First-principles data

* HfV2C2 (space group Immm): DFT-PBEsol density of states within about 0.2 eV of the Fermi level 0.339 states/eV per atom, shear modulus (Hill average) 151.2 GPa, Young's modulus (Hill average) 367.7 GPa, Poisson's ratio (Hill average) 0.216, longitudinal speed of sound in a polycrystal 6.980 km/s, transverse speed of sound in a polycrystal 4.203 km/s
* B2 LaIn: BEEF-vdW density of states within about 0.2 eV of the Fermi level 0.617 states/eV per atom, mean Fermi velocity 3.502 10⁵ m/s, Drude plasma energy (mean over directions) 3.041 eV, resistivity times mean free path, ρλ (mean over directions) 29.36 10⁻¹⁶ Ω m²
* Hf2O (space group #164), in the Ti2O lattice: DFT (LDA) density of states within about 0.2 eV of the Fermi level 0.249 states/eV per atom, mean Fermi velocity 5.704 10⁵ m/s
* YOsGe3 (space group #107): rev-vdW-DF2 density of states within about 0.2 eV of the Fermi level 0.351 states/eV per atom, shear modulus (Hill average) 37.77 GPa, Young's modulus (Hill average) 100.9 GPa, elastic constant C11 169.5 GPa, elastic constant C12 57.10 GPa, elastic constant C13 78.18 GPa